Computed values

crystal	method	remark	bond dissociation enthalpy at 298 K [kJ/mol]
gas-phase reaction CoCp(CO)(PEt3) → CoCp(CO) + PEt3	CCSD(T)//PBE0-D3(BJ)	a large T1 diagnostic	198.9